| Formula | Case | Theory | Remark | ZPE(TS) − ZPE(adsorbed reactant) [eV] | Zero-point energy difference, transition state minus isolated reactants [eV] | ΔZPE_ads (before reaction) [eV] | Change in zero-point energy from the separated reactants to the product [eV] |
|---|---|---|---|---|---|---|---|
| H-terminated Si0.5Ge0.5(100)-(2×1) with one H per dimer atom | etch step H2O2(g) → H2O (near the surface, with no covalent bond to it) + O (on a further Ge and its neighbour Ge), with the surface's Ge-Ge and Ge-Ge parted (the first reaction of H2O2 near the Ge-Ge back bond of (*Ge)(*Si)(*SiH)GeH), near the site: one Ge that starts bonded to Si at 2.38, Ge at 2.44, Ge at 2.44 and Ge at 2.46 Å, 1.22 nm² cell | r²SCAN+rVV10 | one random arrangement of the alloy | -0.08 | -0.07 | 0.01 | -0.02 |